DFT results

MS1 predicts that hexagonal HfNiP (hafnium nickel phosphide) (space group P-6m2, #187) has a density of states within about 0.4 eV of the Fermi energy of 0.472 states/eV per atom.
PBEsol gives trigonal GaAl2P3 (gallium aluminum phosphide) (space group P31m, #157) a calculated maximum bandgap in the neighbourhood of the Fermi energy of 1.570 eV and a calculated electronic gap between occupied and empty levels of 1.570 eV.